| crystal | symmetry | system | functional | remark | result |
|---|---|---|---|---|---|
| CoB (cobalt monoboride) | - | (010) surface slab, about 11 Å thick, with P for the outermost B | DFT-PBEsol | - | density of electronic states g(E) within roughly 0.2 eV on either side of the Fermi level 0.752 states/eV per atom |
| AgPd6AuSn4 | P-3m1 | - | DFT-PBE | - | unit cell dimension a 4.624 Å; c lattice constant 11.55 Å |
| Bi | - | (11-20) film, about 12 Å thick | DFT-PBE | - | unit cell dimension a 4.830 Å; lattice parameter b 6.663 Å; average nearest-neighbor distance 3.001 Å; vertical height h between the lowest and highest atoms 8.790 Å |
| In3P2Sb | P3m1 | neutral vacant indium site (next to 3 P and 1 Sb), under +2% of biaxial strain in the (0001) plane ({111} on the underlying cubic axes), 24-atom cell | DFT-PBEsol | - | calculated energy gap between occupied and unoccupied states 0.000 eV |
| D019 Fe3Ga | P63/mmc | cadmium replacing gallium, 1 in 6 | DFT-PBEsol | doubtful | substitution energy 1.89 eV |
| InSbSe3 | R3m | free-standing 2D crystal, 1 layer | DFT (LDA) | doubtful | VBM depth below vacuum 5.34 eV |
| Ni2GeSi | P21/m | - | DFT-PBEsol | - | density of electronic states g(E) within roughly 0.4 eV on either side of the Fermi level 0.315 states/eV per atom |
| In5As2Sb3(100) surface | I-4m2 | 6.9 Å film | DFT (LDA) | - | VBM depth below vacuum 4.76 eV |
| MnFePdSi(110) surface | F-43m | 8.2 Å film | RPBE | doubtful: it includes the strain energy of another functional's geometry | surface energy σ 1.52 J m⁻² |
| Hf3WO8(100) surface | Cmmm | 3.4 Å film | DFT (LDA) | doubtful: it includes the strain energy of another functional's geometry | surface energy σ 2.09 J m⁻² |
| Be4NiSi | F-43m | neutral vacant nickel site, 24-atom cell | DFT-PBEsol | - | density of electronic states g(E) within roughly 0.4 eV on either side of the Fermi level 0.229 states/eV per atom |
| Cs2CaHgF6 | Fm-3m | - | WC | - | conduction-band effective mass 0.65 mₑ |